Simulation summary

[harmonic transition-state theory on optB88-vdW//rev-vdW-DF2] the reaction (Cp)* + O* → cyclo[CCHCHCHCH]* + OH* on Rh(211) (remark: the same calculation in rev-vdW-DF2 missed its lab check on barriers): common logarithm of the rate constant of the forward reaction in s⁻¹ per site, at 200 °C and unit coverages = 0.2, common logarithm of the rate constant of the forward reaction in s⁻¹ per site, at 300 °C and unit coverages = 2.4, common logarithm of the rate constant of the forward reaction in s⁻¹ per site, at 400 °C and unit coverages = 4.0, log10 of the reverse rate constant in s⁻¹ at 300 °C, per site at unit coverages = 2.8
[HSE06+D3(BJ)] Se vacancy with added N near the interface of amorphous HfO2 on monolayer WSe2, 1.6 Å into the monolayer WSe2 from interface 1 (remark: one site in one model): net spin magnetic moment in charge state 0 = 1 μ_B, nearest-neighbor distance of the N atom, to W, charge state 0 = 1.996 Å, intrinsic atomic orbital charge, N atom, q = 0 = -0.69 e, highest Hirshfeld atomic spin density, on N, q = 0 = 0.23 μ_B
[transition-state theory on rev-vdW-DF2//r2SCAN+rVV10] otherwise clean Si(001)-2x1, the first atom's dimer partner being one Sb atom, reaction H* + H* → H2(g) (recombinative desorption) at neighbouring atoms of two dimers in one row (Si-H and Si-H), 2.36 nm² cell (remark: r2SCAN+rVV10 missed its lab check on barriers; a bare dimer is flat rather than buckled in some state): base-10 logarithm of the barrier-crossing rate constant in s⁻¹ at 400 °C = -0.8, base-10 logarithm of the barrier-crossing rate constant in s⁻¹ at 600 °C = 2.6, base-10 logarithm of the barrier-crossing rate constant in s⁻¹ at 800 °C = 4.8, base-10 logarithm of the barrier-crossing rate constant in s⁻¹ at 1000 °C = 6.3
[DFT-HSE06] indium gallium zinc oxide in R3m, Hf_In (remark: a further charge may be stable; this method missed its lab check): highest thermodynamically stable charge state = 1 e, lower limit of the stable charge states = 0.00 e
[DFT-r2SCAN] hydrogen interstitial defect in amorphous In-Ga-Zn oxide of metal composition In:Ga:Zn = 3:1:2, mean over samples (remark: a learned potential made the glass; not checked against measurements; the RPA puts such levels lower in energy): charge transition level ε(+1/-1) below the CBM using the lowest-energy site of each charge state (-1 state restricted to the hydride) = -1.20 eV
[r2SCAN ΔSCF on r2SCAN+rVV10 geometries] bare Ir(111), surface Ir atom (bonded to 9 Ir, and to 2 Si of the adsorbate; 0.1 Å above the adsorbate-free surface's top heavy atom) beside reacted Si2H6 (split into H2Si2 (on Ir) and 4 × H (on Ir)), coverage 0.98 per nm² (remark: its lab check passed, but had no case like this; other products may be lower): EB(Ir 4f7/2) (EF = 0, calibrated to one experimental line) = 60.67 eV, Ir 4f7/2 binding energy shift relative to the substrate peak = -0.13 eV, Ir 4f7/2 BE shift from the substrate line (initial-state part only) = -0.36 eV, final-state relaxation term in BE(Ir 4f7/2) − BE(substrate Ir 4f7/2) = 0.23 eV
[harmonic transition-state theory on r2SCAN+rVV10//rev-vdW-DF2] formation of CH3C(O)CHC(CH2)O* + OH* from acac* + O* on the Mo(111) facet, acac: acetylacetonate (remark: the same calculation in rev-vdW-DF2 missed its lab check on barriers): common logarithm of the rate constant of the forward reaction in s⁻¹ per site, at 200 °C and unit coverages = 5.3, common logarithm of the rate constant of the forward reaction in s⁻¹ per site, at 300 °C and unit coverages = 6.5, common logarithm of the rate constant of the forward reaction in s⁻¹ per site, at 400 °C and unit coverages = 7.4, log10 of the reverse rate constant in s⁻¹ at 300 °C, per site at unit coverages = 7.4
[HISS] interstitial H in amorphous In-Zn oxide (In:Zn = 1:1), mean over sites, Fermi level at the conduction band minimum, against ½H2 (remark: a learned potential made the glass; not checked against measurements; some of its traps are shallow in r2SCAN, and may ionise in a larger cell): defect formation energy, q = -1 = 0.55 eV, ΔEf for q = -1, considering only hydridic H for q = -1 = 0.99 eV
[r2SCAN-D4/SMD//B3LYP-D4 with no outer waters] aqueous conversion of [Co(C5H5N)(H2O)5]²⁺ (octahedral, quartet, ligand bound by 1 ring N) to [Co(C5H5N)(H2O)4]²⁺ (trigonal bipyramidal, quartet, ligand bound by 1 ring N), balanced by liquid water; ligand, in any protonation state: pyridine (remark: not checked against measurements): standard-state Gibbs free energy change (25 °C) = 20.3 kJ mol⁻¹
[transition-state theory on optB88-vdW//r2SCAN+rVV10 (no better than guessing on published processes)] clean (111) surface of platinum in comparison with amorphous HfO2 bearing 6.7 OH per square nanometer, initial uptake of MoO2Cl2 after the inhibitor (dimethylamino)trimethylsilane (100 Pa; a layer with a one-molecule gap in each cell wherever it stays), precursor at 10 Pa (remark: r2SCAN+rVV10 missed its lab check on sticking probabilities; first steps on ideal surfaces, not a film's selectivity; one patch of a glass that a learned potential made; this approach missed its lab check on selectivity; uptake on Pt(111) may be too high): decadic logarithm of the uptake rate ratio r(Pt(111))/r(HfO2) at 250 °C = -0.9
[r2SCAN+rVV10//rev-vdW-DF2] surface reaction Ru(PF3)2_ads → Ru(PF3)_ads + PF3_ads on RuAl(100), Al termination (remark: this method puts whole depositions too far uphill; an adsorbate has partly split): reaction energy relative to isolated adsorbed species, without coadsorbate interactions = 1.05 eV
[r2SCAN+rVV10 on rescaled r2SCAN geometries] nickel monosilicide in Pnma, B bound to the Ni vacancy, B next to 4 Si and 1 Ni, including the vacancy's formation, B taken from α-rhombohedral B, removed Ni referred to the pure element (remark: not checked against measurements): solution energy without ZPE correction = 3.07 eV
[HSE06-D3(BJ)//r2SCAN+rVV10] NH2/NH-terminated amorphous Si3N4 (4.3 NH2/nm², 4.3 NH/nm²), reaction [C5H9O2]* + MoCl5 → Cl* + [C5H9O2]MoCl4 at a full inhibitor layer of pivalic acid (bound by tBuCOOH + NH2* → C5H9O2* + NH3; 3.4 per nm²), less one molecule per cell,, 1.16 nm² cell (remark: not checked against measurements; its edge-sharing tetrahedra may be unusually reactive; its electronic state is in doubt; one patch of a glass that a learned potential made; the slab has a lower form): apparent barrier (transition state vs. separated reactants) = 1.95 eV, transition-state energy relative to the adsorbed state = 3.15 eV
[HSE06 on r2SCAN geometries] a-Ga-Zn-O (cation ratio Ga:Zn = 5:1), Ga atom (neighbours O at 1.82, 1.87, 1.92 and 1.98 Å; nearest metal Ga at 2.84 Å; 1.67 Å from the defect) at an O vacancy (charge +1; the missing O was bonded to 3 Ga; nearest metals Ga at 1.7 Å, Ga at 1.7 Å, Ga at 1.9 Å, Ga at 3.2 Å and Zn at 3.3 Å) (remark: a learned potential made the glass; this form is never the stable one in HSE06): s-channel spin population in the atom's projector augmented-wave sphere = 0.031 electrons, p-orbital spin population in the atom's PAW sphere = 0.032 electrons, local d spin magnetization in the PAW sphere = 0.014 electrons
[LDA on r2SCAN+rVV10 geometries] free-standing rutile (P42/mnm) TiO2(110) slab with 4 cation layers, at -2% biaxial strain, bare (remark: not checked against measurements): surface energy per unit area (mean of both faces, relative to the equally strained crystal) = 0.7 J/m², absolute vacuum-level difference between the two surfaces = 0.00 eV
[optB88-vdW//rev-vdW-DF2] *CoH(PF3)4 + *H → *Co(PF3)4 + *H2 on the mixed Co/Si-terminated CoSi(100) surface (remark: this method puts whole depositions too far uphill): reaction energy relative to isolated adsorbed species, without coadsorbate interactions = -0.32 eV
[DD-RSH-CAM] cubic boron arsenide, N_As: nearest-neighbor N-B distance (charge state -1) = 1.54 Å, off-center displacement of N (charge state -1) = 0.50 Å
[optB88-vdW//rev-vdW-DF2] elementary step *H2O + *O → 2 *OH over Ru(0001) (remark: not checked against measurements): reaction energy relative to isolated adsorbed species, without coadsorbate interactions = 0.21 eV
[transition-state theory on PBE0-D3(BJ) on r2SCAN+rVV10 geometries] porous methylated silica glass (SiCOH) containing two CH3 groups per three Si (modeled by Si27C18O45H54), one CO molecule (remark: not checked against measurements; the glass is a bond-switching model; uncertain by an order of magnitude or more; a real film may be far more permeable; in some cells what the saddle joins is unconfirmed, or a lower path may be missing, or the top is approximate, as no saddle converged, or the gas only turns or shifts at the saddle): log₁₀[P/(mol m⁻¹ s⁻¹ Pa⁻¹)] for the dilute gas at 25 °C, 5-cell median = -11.3, log₁₀[P/(mol m⁻¹ s⁻¹ Pa⁻¹)] for the dilute gas at 200 °C, 5-cell median = -11.8, log₁₀[P/(mol m⁻¹ s⁻¹ Pa⁻¹)] for the dilute gas at 400 °C, 5-cell median = -12.0
[RPBE on rescaled rev-vdW-DF2 geometries] Ta_Si in CoSi2(111) (Si-terminated, top-plane site), Ta relaxes off the site (remark: the same calculation in rev-vdW-DF2 missed its lab check on pure metals; the thin clean slab is slightly more stable with its upper planes slid): Ta-for-Si substitution energy vs. solid tantalum and silicon = 0.70 eV, energy change on moving the impurity to this site from an equivalent site 6.1 Å below the surface = 0.20 eV
[LAK on r2SCAN geometries] a-In-Zn-O (cation ratio In:Zn = 1:5), O atom (bonded to 3 In and 1 Zn; 3.51 Å from the defect) at an O vacancy holding one H (charge -1; as H on metal; the missing O was bonded to 1 In and 3 Zn; nearest metals Zn at 1.8 Å, Zn at 2.2 Å, In at 2.3 Å, Zn at 2.5 Å and Zn at 3.1 Å) (remark: such values missed their lab check; a learned potential made the glass; it may ionize in a larger cell; metals trap two of the electrons, and in HSE06 such forms are almost never as stable as charge +1): ¹⁷O QCC (C_Q) = 2.39 MHz
[r2SCAN+rVV10] amorphous SiO2 with 1.4 free OH per nm², etch step (*O)3Si(OH) + HF(g) → (*O)2SiF(OH) + *OH (HF breaking the Si-O back bond, with a neighbouring group of the surface as the proton's relay), at the Si that starts bonded to O at 1.62, O at 1.63, O at 1.65 and O at 1.66 Å, whose 1.63 Å bond breaks, 1.45 nm² cell (remark: one patch of a glass that a learned potential made; one site of one small amorphous model; other bonds change too; the surface is metastable, as it has a lower form): vibrational zero-point correction to ΔE‡ with respect to the pre-reaction adsorption complex = -0.04 eV, ZPE(TS) − ZPE(separated reactants) = 0.05 eV, ZPE correction to ΔE_rxn (product relative to separated reactants) = 0.12 eV
[r2SCAN + defect scattering theory] Pt2Al3 in P-3m1, v_Pt (remark: not checked against measurements; spin-orbit coupling would change it): direction-averaged residual resistivity per atomic percent in the dilute limit = 14.5 μΩ cm per at.%, dρ_0,a/dc (c → 0) = 10.6 μΩ cm per at.%, out-of-plane (c-axis) residual resistivity per at.%, dilute limit = 22.4 μΩ cm per at.%
[r2SCAN+rVV10] wurtzite Al0.75Sc0.25N with Gd on 8.33% of the cation sites, stress-free, one quasi-random Al32Sc12Gd4N48 cell (remark: this method missed its lab check): kt² = 16.5 %